Calculated properties

TaBO4 (space group I41/amd) by TASK => theoretical excess of the least direct gap over the band gap in TASK 0.03 eV
BaY3F11 (space group P-1) by TASK => theoretical excess of the least direct gap over the band gap in TASK 0.02 eV
CuGa3P2Se2 (space group P-4m2) by TASK => theoretical excess of the least direct gap over the band gap in TASK 0.07 eV
sodium cerate (space group C2/c) by TASK => theoretical excess of the least direct gap over the band gap in TASK 0.00 eV
CaAu2O4 (space group I41/a) by TASK => theoretical excess of the least direct gap over the band gap in TASK 0.03 eV
silver metagermanate (space group P212121) by TASK => theoretical excess of the least direct gap over the band gap in TASK 0.02 eV
CuMg2InS4 (space group I-42m) by TASK => theoretical excess of the least direct gap over the band gap in TASK 0.00 eV
AgMg2InSe4 (space group Cm) by TASK => theoretical excess of the least direct gap over the band gap in TASK 0.02 eV
LaAgSe2 (space group P21/c) by TASK => theoretical excess of the least direct gap over the band gap in TASK 0.00 eV
Ba3TiTa4O15 (space group Pc) by TASK => theoretical excess of the least direct gap over the band gap in TASK 0.35 eV
Au8GeS6 (space group Pna21) by TASK => theoretical excess of the least direct gap over the band gap in TASK 0.06 eV
α-Sr3(PO4)2 (space group R-3m) by TASK => theoretical excess of the least direct gap over the band gap in TASK 0.00 eV
AgZnPS4 (space group Pna21) by TASK => theoretical excess of the least direct gap over the band gap in TASK 0.09 eV
K2BaO2 (space group P-3m1) by TASK => theoretical excess of the least direct gap over the band gap in TASK 0.00 eV
Cs4TeO5 (space group I4) by TASK => theoretical excess of the least direct gap over the band gap in TASK 0.00 eV
CdGe2O5 (space group P-1) by TASK => theoretical excess of the least direct gap over the band gap in TASK 0.15 eV
Zn3Ta2O8 (space group C2/c) by TASK => theoretical excess of the least direct gap over the band gap in TASK 0.03 eV
ordered ZnSe0.5S0.5 (space group P3m1) by TASK => theoretical excess of the least direct gap over the band gap in TASK 0.00 eV
La3InTe6 (space group Pnnm) by TASK => theoretical excess of the least direct gap over the band gap in TASK 0.00 eV
copper tungsten selenide (space group I-42m) by TASK => theoretical excess of the least direct gap over the band gap in TASK 0.18 eV
Cu2MgSiTeS3 (space group Cm) by TASK => theoretical excess of the least direct gap over the band gap in TASK 0.04 eV
Mg3Se2S (space group Cmc21) by TASK => theoretical excess of the least direct gap over the band gap in TASK 0.00 eV
Cd3Te2S (space group P3m1) by TASK => theoretical excess of the least direct gap over the band gap in TASK 0.00 eV
AgBTe2 (space group I-42d) by TASK => theoretical excess of the least direct gap over the band gap in TASK 0.00 eV